According to r²SCAN, Al2GeS4 in C2/m has a nearest neighbours (Al–S) of 2.37 Å and a nearest neighbours (Ge–S) of 2.70 Å.